Within r2SCAN+rVV10, Mg+Mo co-substituted AlN in the zinc blende structure (cation site fractions: Mg 12.5%, Mo 4.17%) (stress-free, Al40Mg6Mo2N48 SQS supercell, one configuration) is found to have an effective coordination number of N of 3.8 and an average bond distance of N to its bonded neighbors of 1.903 Å.
A Ga atom (bonded to 4 O at 1.79 to 1.89 Å) in non-crystalline In–Ga–Zn oxide with [In]:[Ga]:[Zn] = 1:1:2 (non-defective cell, melt-quench realization 2) was studied in HSE06 on r2SCAN geometries (remark: such values missed their lab check; a learned potential made the glass; the sign means little, as η is near 1), where its ⁷¹Ga C_Q equals -17.5 MHz.
Within r2SCAN meta-GGA, an O atom (bonded to 3 Ga; 3.04 Å from the defect) at an O vacancy holding one H (charge -1; as H on metal; the missing O was bonded to 3 Ga; nearest metals Ga at 1.6 Å, Ga at 1.9 Å, Ga at 2.4 Å, Ga at 3.2 Å and Ga at 3.5 Å) in glassy Ga2O3 (remark: such values missed their lab check; a learned potential made the glass; metals trap two of the electrons, and in HSE06 such forms are almost never as stable as charge +1) is found to have an oxygen-17 quadrupolar coupling C_Q of 5.40 MHz and an asymmetry parameter of the nuclear quadrupole interaction of 0.74.
Within r2SCAN+rVV10, one Co atom on free-standing monolayer InSe with one Se vacancy in the upper face (where it lands from above, in a periodic sheet of 63 atoms) is found to have a top filled electronic level, measured from the vacuum level on the side where the atom sits of -5.35 eV and an ε_LUMO relative to E_vac on the atom's side of -4.53 eV.
The band of the antisymmetric C-H stretch of CH2 bonded to C and Zn (one mode per cell) at the reacting site after the step O-H* + ZnEt2 → O-ZnEt* + C2H6 on hydroxylated (-111) face of monoclinic-phase HfO2 with singly coordinated OH at 2.3 nm⁻² and bridging OH at 2.3 nm⁻² (1.3 nm² per periodic cell) was studied in DFT (PBEsol) (remark: not checked against measurements; the product may have lower forms), where its out-of-plane IR intensity per cell equals 0.0 km/mol.
[Ga(C2H4NO2)2(H2O)2]⁺ dissolved in water (octahedral, singlet, ligand bound by 2 amine N and 2 carboxyl O; ligand, in any protonation state: glycinate) was studied in B3LYP-D4/C-PCM with no outer waters, where its highest vibrational wavenumber in the harmonic approximation equals 3796 1/cm.
Within r2SCAN meta-GGA, a Cu(i) center in AlCu3 in Pmmn (in the setting with a < b) (remark: not checked against measurements) is found to have an activation volume of migration along the b axis of 0.1 Å^3, an attempt frequency for hops along the b axis (Vineyard theory) of 3.0 THz and an absolute value of the imaginary vibrational frequency of the transition state for the hop along b of 0.7 THz.
Within DD-RSH-CAM, a P(O) center in α-quartz silicon dioxide in P3221 (remark: this method missed its lab check on levels) is found to have a full width at half maximum of the emission band at 300 K for hole capture at charge -1 of 0.76 eV.
Within ωB97M-V//PBE0-D3(BJ), the gas-phase reaction Ni(MeCp)2 + NH3 → Ni(MeCp)(NH2) + MeCpH (remark: not checked against measurements) is found to have a ΔrH(298 K) of 121.4 kJ mol⁻¹, a Gibbs free energy change of the reaction at 298 K and 1 bar of 107 kJ mol⁻¹, a Gibbs free energy change of the reaction at 500 K and 1 bar of 96 kJ mol⁻¹ and a Gibbs free energy change of the reaction at 700 K and 1 bar of 86 kJ mol⁻¹.
Within ωB97M-V//ωB97X-D3(BJ), gaseous ZrCp(OH)3 (name: (cyclopentadienyl)trihydroxozirconium) (remark: not checked against measurements) is found to have an ionization energy without geometry relaxation of 9.08 eV and an IP_ad of 8.21 eV.
wurtzite-type Al0.67Sc0.33N with boron substituted on 16.7% of the cation sites ((0001) film under -1% biaxial strain, one quasirandom Al24Sc16B8N48 supercell, lowest of the unconstrained polarization-reversal paths found, 48 f.u. reversed) was studied in HSE06 on r2SCAN+rVV10 geometries, where its calculated band gap (at the transition state) equals 3.37 eV.
Within r2SCAN ΔSCF on r2SCAN+rVV10 geometries, a Ru atom (bonded to 4 C, and to 4 Mo of the surface) of intact adsorbed RuCp2 on bare Mo(110) (coverage 0.89 per nm²) (remark: its lab check passed, but had no case like this; partly dissociated, with a bond stretched by over 18%; its calibration, in a metal, may not carry over; less sure for a transition metal in a compound) is found to have a Ru 3d5/2 BE (vs. EF, one-point calibration to experiment) of 279.50 eV.
TiO2 with an amorphous structure (across 5 models of 108 atoms each) was studied in PBE0-D3(BJ) on r2SCAN+rVV10 geometries (remark: a learned potential made the glass), where its calculated median Γ–Γ gap including band-tail levels equals 4.96 eV.
Within r2SCAN ΔSCF on r2SCAN+rVV10 geometries, a surface Rh atom (bonded to 9 Rh, and to N of the adsorbate; 0.1 Å above the adsorbate-free surface's top heavy atom; one of 3 alike) beside intact adsorbed NO on adsorbate-free Rh(111) (adsorbed at an areal density of 1.01/nm²) is found to have a Rh 3d5/2 BE (vs. EF, one-point calibration to experiment) of 307.00 eV, a ΔEB(Rh 3d5/2) relative to the substrate line of -0.22 eV, a Rh 3d5/2 XPS shift due to initial-state effects, measured from the substrate's own peak of -0.36 eV and a final-state contribution to the Rh 3d5/2 core-level shift relative to the substrate peak of 0.14 eV.
A vacancy of Ga in InGaZnO4 in P2/m (Ga and Zn ordered in rows, charge 0, spin 1/2, about C1 symmetry, nucleus: In with 6 O at 2.15 to 2.22 Å, 3.88 Å from the atom with the most spin) was studied in PBEsol on HSE06 geometries (remark: the state is in doubt), where its e²Qq/h of ¹¹⁵In equals 187 MHz and its site spin magnetisation (Voronoi-cell integration) equals 0.000 electrons.
The C(Al)–O(i) complex in corundum (aluminium oxide) (ground-state configuration in each charge state) was studied in r2SCAN meta-GGA (remark: not checked against measurements), where its relaxation volume in charge state -3 with the Fermi level at the valence band maximum equals 22.9 Å^3, its relaxation volume in charge state -3 with the Fermi level at the conduction band minimum equals -1.0 Å^3, its strain derivative of the defect formation energy, dE_f/dε, for biaxial tension in the (001) plane, q = -3, EF at the VBM equals -760 meV/%, its lowest slope of formation energy vs. tensile strain among defect orientations, uniaxial stress along [100], charge -3, Fermi level at the valence band maximum equals -320 meV/% and its upper limit over orientations of the formation energy vs. tensile strain slope, uniaxial stress along [100], charge -3, Fermi energy at the valence band edge equals -193 meV/%.